With MS1, we obtain for SiGeN2O (P21) a formation energy referenced to the Cmc21 phases of Si2N2O and Ge2N2O of 3.071 meV atom⁻¹.